DFT results

compound	symmetry	system	functional	result
orthorhombic CsKHgPb	Ama2	-	PBEsol	ρ 5.750 g/cm^3; average distance from each atom to its closest neighbor 3.333 Å; a 6.966 Å; lattice constant b 8.435 Å; cell parameter along the c axis 11.40 Å; average Hg-site bond length (2 nearest neighbors) 2.854 Å
orthorhombic YCu$_2$BiO$_2$Se$_2$	Cmm2	at 5 GPa	GW (G0W0@r2SCAN)	computed minimum vertical band gap 2.085 eV